Q: What does r²SCAN give for Bi2RuFeO6 (R3, #146)?
A: The net magnetization is 0.49 μB/atom.

Q: What does RPBE give for TiVO4 (Cmmm, #65) (under uniaxial strain of -3% in the [010] direction, other dimensions fixed)?
A: The net magnetization is 0.17 μB/atom.